Computed values

At the rev-vdW-DF2 on r2SCAN+rVV10 geometries level, single Y atom on suspended graphene with a hexavacancy (one C6 ring missing) whose 6 rim atoms are each saturated with one H (remark: the same calculation in r2SCAN+rVV10 missed its lab check) shows an adsorption energy at the most stable site, relative to the isolated atom (positive = bound) of 2.15 eV, a ΔETS for atom permeation, referenced to the gas-phase atom of -1.01 eV, an energy of the lowest-energy site referenced to the adatom on the pristine sheet of -0.46 eV and an energy of the penetration transition state referenced to the adatom on the pristine sheet of 0.68 eV.
At the r2SCAN+rVV10 level, one Sb atom on free-standing monolayer 1H-MoTe2 with two Te vacancies, one in each face and as close as they can be (remark: this method missed its lab check) shows an adsorption energy at the most stable site, relative to the isolated atom (positive = bound) of 3.18 eV, a ΔETS for atom permeation, referenced to the gas-phase atom of -2.94 eV, a lowest-energy-site energy with respect to bulk antimony of -0.39 eV, an energy at the through-sheet saddle point with respect to bulk antimony of -0.15 eV, an energy of the lowest-energy site referenced to the adatom on the pristine sheet of -2.77 eV and an energy of the penetration transition state referenced to the adatom on the pristine sheet of -2.53 eV.
At the RPBE on rev-vdW-DF2 geometries level, one Sb atom on free-standing monolayer 1H-TaS2 with one S vacancy in the upper face (remark: the same calculation in r2SCAN+rVV10 missed its lab check) shows an adsorption energy at the most stable site, relative to the isolated atom (positive = bound) of 2.02 eV, a ΔETS for atom permeation, referenced to the gas-phase atom of 2.11 eV, an energy of the lowest-energy site referenced to the adatom on the pristine sheet of -0.45 eV and an energy of the penetration transition state referenced to the adatom on the pristine sheet of 3.68 eV.
According to HSE06+rVV10 on r2SCAN+rVV10 geometries, one gallium atom on an unsupported, defect-free monolayer of 1H-MoS₂ (remark: the same calculation in r2SCAN+rVV10 missed its lab check) has an adsorption energy at the most stable site, relative to the isolated atom (positive = bound) of 1.51 eV and a ΔETS for atom permeation, referenced to the gas-phase atom of 3.23 eV.
According to DFT-r2SCAN, the B-B pair (interstitial B) in Cu (Fm-3m) (108-site supercell, 3.96 Å apart, sharing 1 host neighbour, each B beside 6 Cu) (remark: not checked against measurements; the lone B has another site of nearly the same energy; the interaction reaches far, so further shells and periodic images may matter; may not be converged with the k-mesh) has an E_bind (> 0 attractive, < 0 repulsive) of 0.095 eV.
According to DFT-r2SCAN, the Mo_Al-H_i pair in Al (Fm3̄m) (separated by 3.40 Å, 2 host atoms adjacent to both, 4 Al around H, 108-site supercell) (remark: not checked against measurements) has an E_bind (> 0 attractive, < 0 repulsive) of 0.095 eV.
At the RPBE on r2SCAN+rVV10 geometries level, one Ag atom on free-standing monolayer h-BN with a four-atom hole (one B and its three neighbours) (remark: the same calculation in r2SCAN+rVV10 missed its lab check) shows an adsorption energy at the most stable site, relative to the isolated atom (positive = bound) of -0.29 eV, a ΔETS for atom permeation, referenced to the gas-phase atom of 0.19 eV, an energy of the lowest-energy site referenced to the adatom on the pristine sheet of 0.07 eV and an energy of the penetration transition state referenced to the adatom on the pristine sheet of -0.03 eV.
According to RPBE on r2SCAN+rVV10 geometries, isolated Rh atom on substrate-free 1T-HfS₂ single layer with a cross-layer S vacancy pair on nearest-neighbour top and bottom sites (remark: the same calculation in r2SCAN+rVV10 missed its lab check) has an adsorption energy at the most stable site, relative to the isolated atom (positive = bound) of 5.82 eV, a ΔETS for atom permeation, referenced to the gas-phase atom of -4.19 eV, an energy of the lowest-energy site referenced to the adatom on the pristine sheet of -2.20 eV and an energy of the penetration transition state referenced to the adatom on the pristine sheet of -0.58 eV.